Computed values

HSE06 run on ordered Mg0.5Cd0.5S0.25Te0.75(010) surface (Cm), 11.1 Å film finished: theoretical minimum vertical band gap = 2.655 eV
HSE06 run on LiN3 (R-3m) finished: theoretical minimum vertical band gap = 5.681 eV
LDA run on Ge3SiC4 (Cm) (remark: doubtful: the gap is so narrow that the bands may be crossed or inverted) finished: theoretical minimum vertical band gap = 0.193 eV
HLE16 run on Sc3NO3(010) surface (P2_1/m), 4.7 Å film finished: theoretical minimum vertical band gap = 2.010 eV